First-principles data

| crystal | space group | system | method | result |
|---|---|---|---|---|
| hexagonal BaMg6Ga4 | P-6m2 | neutral Ga monovacancy (9-fold site), 33-atom host supercell | HSE06 | mean density of states in a window of roughly ±0.4 eV centred on E_F 0.304 states/eV per atom |
| trigonal Ti3TaSn2 | P-3m1 | - | WC | mean density of states in a window of roughly ±0.4 eV centred on E_F 0.840 states/eV per atom |
| tetragonal Sr2Pd3AuGa4 | P-4m2 | substitutional Al impurity at the Ga site (site 1 of 3), 1 in every 16 substituted | N12 | mean density of states in a window of roughly ±0.4 eV centred on E_F 0.512 states/eV per atom |
| tetragonal Sr3Ca4Zn | P4/mmm | neutral Ca-on-Sr antisite defect (site 1 of 2), 32-atom host supercell | HSE06 | mean density of states in a window of roughly ±0.4 eV centred on E_F 0.928 states/eV per atom |
| trigonal TaNbMo2P4 | P3m1 | - | PBEsol | mean density of states in a window of roughly ±0.4 eV centred on E_F 0.396 states/eV per atom |
| orthorhombic IrCuIn4 | Fmmm | - | AM05 | mean density of states in a window of roughly ±0.4 eV centred on E_F 0.516 states/eV per atom |
| NiAs-type IrSn | P6_3/mmc | substitutional Sb impurity at the Ir site, 5.56% Sb doping | r²SCAN | mean density of states in a window of roughly ±0.4 eV centred on E_F 0.413 states/eV per atom |
| Sc5Si2As | Fmmm | - | TM | mean density of states in a window of roughly ±0.4 eV centred on E_F 1.158 states/eV per atom |
| Ca2Rh4Sn3Sb | C222 | - | PBEsol | mean density of states in a window of roughly ±0.4 eV centred on E_F 0.508 states/eV per atom |
| tetragonal Ta3Nb4CN6 | I4mm | substitutional O impurity at the N site (site 3 of 6), 8.33% O doping | HSE06 | mean density of states in a window of roughly ±0.4 eV centred on E_F 0.304 states/eV per atom |
| Sc5As4Se | Immm | neutral O interstitial, 30-atom cell | PBEsol | mean density of states in a window of roughly ±0.4 eV centred on E_F 0.169 states/eV per atom |
| orthorhombic LaScPtNiZn4 | Amm2 | - | PBEsol | mean density of states in a window of roughly ±0.4 eV centred on E_F 0.521 states/eV per atom; energy of mixing ΔE_mix (reference states: La2PtNiZn4 and Sc2PtNiZn4, both in space group Amm2) 43.27 meV atom⁻¹ |
| Hf2TaNb3C6 | P-3m1 | neutral Nb vacancy (site 2 of 2), 48-atom cell | r2SCAN+SOC | mean density of states in a window of roughly ±0.4 eV centred on E_F 0.269 states/eV per atom |
| tetragonal Ti2VMo5 | I4/mmm | neutral Mo-on-vanadium antisite defect, 32-atom host supercell | HSEsol | mean density of states in a window of roughly ±0.4 eV centred on E_F 0.842 states/eV per atom |
| CaMg4Au2 | P42/mnm | Na substituting for Ca, 1 in 4 | TM | mean density of states in a window of roughly ±0.4 eV centred on E_F 0.385 states/eV per atom |
| orthorhombic ordered CoAs0.25Sb0.75 | Pmm2 | substitutional Bi impurity at the As site, 1 in every 4 substituted | r²SCAN | mean density of states in a window of roughly ±0.4 eV centred on E_F 0.670 states/eV per atom |